r2SCAN+rVV10 gives BaCa2SbAs [P4mm, no. 99] an electrons per atom (filled shells, Ba 5p) of 6.0, a band centre from the valence band top (filled shells, Ba 5p) of -13.26 eV, an electrons per atom (filled shells, Sb 5s) of 1.8, a band centre from the valence band top (filled shells, Sb 5s) of -7.51 eV, an electrons per atom (filled shells, Sb 5p) of 4.9 and a band centre from the valence band top (filled shells, Sb 5p) of -0.59 eV.
r2SCAN predicts that ScTi2N [Cmmm] has an electrons per atom (filled shells, Sc 3d) of 1.8, a band centre from the Fermi level (filled shells, Sc 3d) of -1.16 eV, an electrons per atom (filled shells, Ti 3d) of 2.8, a band centre from the Fermi level (filled shells, Ti 3d) of -1.32 eV, an electrons per atom (filled shells, N 2p) of 4.2 and a band centre from the Fermi level (filled shells, N 2p) of -4.74 eV.
r2SCAN+rVV10 gives CoSn3Te [P21, no. 4] an electrons per atom (filled shells, Co 3d) of 8.1, a band centre from the Fermi level (filled shells, Co 3d) of -1.68 eV, an electrons per atom (filled shells, Sn 5s) of 1.6, a band centre from the Fermi level (filled shells, Sn 5s) of -7.07 eV, an electrons per atom (filled shells, Sn 5p) of 2.4 and a band centre from the Fermi level (filled shells, Sn 5p) of -3.31 eV.
r2SCAN predicts that TiGeO4 [I-4m2] has an electrons per atom (filled shells, O 2p) of 4.9 and a band centre from the valence band top (filled shells, O 2p) of -2.52 eV.
r2SCAN+rVV10 gives CuAs7PS7Cl [P21/c] an electrons per atom (filled shells, S 3p) of 4.4, a band centre from the valence band top (filled shells, S 3p) of -3.06 eV, an electrons per atom (filled shells, Cl 3p) of 5.6 and a band centre from the valence band top (filled shells, Cl 3p) of -2.62 eV.
r2SCAN predicts that Li4CuZnGa2 [P-4m2] has an electrons per atom (filled shells, Cu 3d) of 9.7, a band centre from the Fermi level (filled shells, Cu 3d) of -3.04 eV, an electrons per atom (filled shells, Zn 3d) of 10, a band centre from the Fermi level (filled shells, Zn 3d) of -7.36 eV, an electrons per atom (filled shells, Ga 4s) of 1.4 and a band centre from the Fermi level (filled shells, Ga 4s) of -6.33 eV.
r2SCAN gives NbV8W3 [P3m1, no. 156] an electrons per atom (filled shells, Nb 4d) of 4.3, a band centre from the Fermi level (filled shells, Nb 4d) of -2.04 eV, an electrons per atom (filled shells, V 3d) of 4.0, a band centre from the Fermi level (filled shells, V 3d) of -1.75 eV, an electrons per atom (filled shells, W 5d) of 4.9 and a band centre from the Fermi level (filled shells, W 5d) of -2.28 eV.
r2SCAN+rVV10 gives C10H2N4O8Pb3 [C2/c, no. 15] an electrons per atom (filled shells, O 2p) of 4.7, a band centre from the valence band top (filled shells, O 2p) of -3.01 eV, an electrons per atom (filled shells, N 2p) of 3.6, a band centre from the valence band top (filled shells, N 2p) of -3.96 eV, an electrons per atom (filled shells, H 1s) of 0.7 and a band centre from the valence band top (filled shells, H 1s) of -6.54 eV.
r2SCAN predicts that MgSnSe2 [R-3m, no. 166] has an electrons per atom (filled shells, Sn 5s) of 1.9, a band centre from the valence band top (filled shells, Sn 5s) of -6.44 eV, an electrons per atom (filled shells, Sn 5p) of 1.6, an electrons per atom (filled shells, Se 4p) of 5.0 and a band centre from the valence band top (filled shells, Se 4p) of -3.65 eV.
r2SCAN gives Sr2Ga2F10·H2O [Cmce, no. 64] an electrons per atom (filled shells, Ga 4s) of 0.4, a band centre from the valence band top (filled shells, Ga 4s) of -5.12 eV, an electrons per atom (filled shells, Ga 4p) of 0.6, a band centre from the valence band top (filled shells, Ga 4p) of -3.04 eV, an electrons per atom (filled shells, O 2p) of 5.0 and a band centre from the valence band top (filled shells, O 2p) of -2.93 eV.
r2SCAN gives LaPt3As [I4mm, no. 107] an electrons per atom (filled shells, As 4s) of 1.5, a band centre from the Fermi level (filled shells, As 4s) of -12.48 eV, an electrons per atom (filled shells, As 4p) of 3.4 and a band centre from the Fermi level (filled shells, As 4p) of -5.19 eV.
r2SCAN predicts that V15WFe4 [P4/mmm, no. 123] has an electrons per atom (filled shells, V 3d) of 4.0, a band centre from the Fermi level (filled shells, V 3d) of -1.54 eV, an electrons per atom (filled shells, W 5d) of 5.2, a band centre from the Fermi level (filled shells, W 5d) of -2.31 eV, an electrons per atom (filled shells, Fe 3d) of 6.8 and a band centre from the Fermi level (filled shells, Fe 3d) of -2.38 eV.
r2SCAN predicts that Ti4V2Ga3 [C2/m, no. 12] has an electrons per atom (filled shells, Ga 4p) of 2.6 and a band centre from the Fermi level (filled shells, Ga 4p) of -2.70 eV.
r2SCAN+rVV10 gives BaZnBiF [P4/nmm, no. 129] an electrons per atom (filled shells, Bi 6p) of 4.6, a band centre from the Fermi level (filled shells, Bi 6p) of -2.30 eV, an electrons per atom (filled shells, F 2p) of 5.7 and a band centre from the Fermi level (filled shells, F 2p) of -6.24 eV.
r2SCAN+rVV10 predicts that Ba7BiTe5 [Cmcm, no. 63] has an electrons per atom (filled shells, Te 5s) of 1.9, a band centre from the Fermi level (filled shells, Te 5s) of -11.40 eV, an electrons per atom (filled shells, Te 5p) of 5.4 and a band centre from the Fermi level (filled shells, Te 5p) of -3.11 eV.
r2SCAN predicts that La2Au12Al7 [P-6, no. 174] has an electrons per atom (filled shells, La 5d) of 2.2, a band centre from the Fermi level (filled shells, La 5d) of -2.87 eV, an electrons per atom (filled shells, La 4f) of 0.2, a band centre from the Fermi level (filled shells, La 4f) of -2.34 eV, an electrons per atom (filled shells, Au 5d) of 9.6 and a band centre from the Fermi level (filled shells, Au 5d) of -5.33 eV.